DFT results

crystal  symmetry  system  theory  remark  density of states within about 0.4 eV of the Fermi level [states/eV per atom]
LaTi3O7  P21/m, #11  N replacing O (site 5 of 7), on 1 of 28 sublattice sites  mBEEF  doubtful: a missing or small moment may come from starting with too little spin, or none  0.215
CaMgSn6  P4/mmm, #123  Ta replacing Ca, on 1 of 4 sublattice sites  BEEF-vdW  -  0.473